Calculated properties

crystal; symmetry; method; remark; E_form [eV atom⁻¹]
ordered Ag2Cd0.5Hg0.5SiSeTe3; Cm, monoclinic; DFT (PBEsol); doubtful: it relaxed to a cell whose proportions differ from the given one's by over 8%; -0.13